DFT results

Formula; Case; Functional; Remark; φ (uncoated substrate) [eV]
clean Al(111); ordered monolayer of the sulfonic acid C12H26O3S (R-SO3H → RSO3* + ½ H2, R = dodecyl), 4.15 molecules/nm², 2 per cell; BEEF-vdW on rev-vdW-DF2 geometries; not checked against measurements; 4.27
clean Cu(110); ordered monolayer of the thiol C18H38S (R-SH → RS* + ½ H2, R = octadecyl), 3.72 molecules/nm², 1 per cell; BEEF-vdW on rev-vdW-DF2 geometries; not checked against measurements; 4.66
bare CoSi2(111), ending in a Si-Co-Si trilayer; ordered monolayer of the carboxylic acid C5H10O2 (R-COOH → RCOO* + ½ H2, R = butyl), 3.28 molecules/nm², 2 per cell; optB88-vdW on rev-vdW-DF2 geometries; "not checked against measurements; noisy by about 0.05 eV"; 5.31
bare (100) surface of TiN; ordered monolayer of the phosphonic acid C6H2F5O3P (R-PO(OH)2 → RPO3H* + ½ H2, R = pentafluorophenyl), 2.8 molecules/nm², 1 per cell; optB88-vdW on rev-vdW-DF2 geometries; "not checked against measurements; noisy by about 0.05 eV"; 3.20
clean Pt(111); ordered monolayer of the phosphonic acid C18H39O3P (R-PO(OH)2 → RPO3H* + ½ H2, R = octadecyl), 5 molecules/nm², 1 per cell; optB88-vdW on rev-vdW-DF2 geometries; "not checked against measurements; noisy by about 0.05 eV"; 5.99
bare θ-TaN(0001), ending in Ta; ordered monolayer of the thiol C12H26S (R-SH → RS* + ½ H2, R = dodecyl), 3.84 molecules per nm², 2 per cell; optB88-vdW on rev-vdW-DF2 geometries; "not checked against measurements; noisy by about 0.05 eV"; 5.26
bare Ir(111); ordered monolayer of the phosphonic acid C10H6F17O3P (R-PO(OH)2 → RPO3H* + ½ H2, R = 1H,1H,2H,2H-perfluorodecyl), 3.14 molecules per nm², 2 per cell; r2SCAN+rVV10 on rev-vdW-DF2 geometries; not checked against measurements; 5.64
bare RuO2(110); ordered monolayer of the phosphonic acid C8H19O3P (R-PO(OH)2 → RPO3H* + H*, R = octyl, H* on a surface anion), 3.4 molecules per nm², 2 per cell; optB88-vdW on rev-vdW-DF2 geometries; "not checked against measurements; r2SCAN+rVV10's magnetism here may be an artefact; noisy by about 0.05 eV"; 5.76